Calculations on Zr4AsP3Te2Se2 (space group No. 1) with MACE-MPA-0 (machine-learned potential) yield a transverse sound velocity vt of the polycrystalline aggregate of 2.733 km s⁻¹ and an elastic Debye temperature θD of 326.9 K.

With PET-OMat-S (machine-learned potential), we obtain for MgLaY (space group No. 107) a transverse sound velocity vt of the polycrystalline aggregate of 2.055 km s⁻¹ and an elastic Debye temperature θD of 215.9 K.

Calculations on Ga3Bi3Te4Se2 (space group No. 2) with MACE-MPA-0 (machine-learned potential) yield a transverse sound velocity vt of the polycrystalline aggregate of 1.533 km s⁻¹ and an elastic Debye temperature θD of 162.3 K.

With EAM (force field), we obtain for PdPtAg10 (space group C2/m) a transverse sound velocity vt of the polycrystalline aggregate of 1.761 km s⁻¹ and an elastic Debye temperature θD of 231.9 K.